monoclinic PdF₅ (C2/c) / r2SCAN+rVV10 / C11: 39.9 GPa / C12: 11.1 GPa / C13: 23.4 GPa / C22: 40.6 GPa / C23: 16.4 GPa / C33: 117 GPa